Computed values

Cu4Mg2SiGeS8 in Pm was studied in GGA-PBEsol, where its S-wave velocity of the polycrystalline material equals 2.789 km/s and its elastic Debye temperature θD equals 351.9 K.